Calculated properties

Formula; Case; Theory; Remark; Result
pseudomorphic Si0.5Ge0.5/Si(001); "Ge atom (bonded to 1 Si at 2.40 Å and 2 Ge at 2.46 to 2.51 Å; 3.5 Å from the defect's centre; 3.2 Å into the Si0.5Ge0.5 from the interface) at a Ge vacancy (charge -2; 0.7 Å into the Si0.5Ge0.5 from the interface) in a stack"; PBEsol ΔSCF on HSE06 geometries; "atoms' shifts narrowly missed their lab check; one small model of the interface"; "ΔEB(Ge 2p) with respect to the mean EB inside the Si0.5Ge0.5 without the defect -0.80 eV; initial-state component of the Ge 2p binding-energy shift, referenced to the average peak position inside the pristine Si0.5Ge0.5 -0.67 eV; Ge 2p CLS, final-state term (zero at the mean line inside defect-free Si0.5Ge0.5) -0.13 eV"
rutile GeO2; cadmium on the germanium site, charge -2, atom: Ge with 6 O at 1.80 to 1.94 Å, 2.9 Å from the defect; r2SCAN ΔSCF; such values missed their lab check; "Ge 2p core-level shift relative to the perfect crystal -0.96 eV; initial-state component of the germanium 2p XPS chemical shift, referenced to the defect-free host -0.99 eV; final-state relaxation contribution to the Ge 2p BE shift from the perfect-lattice value 0.03 eV"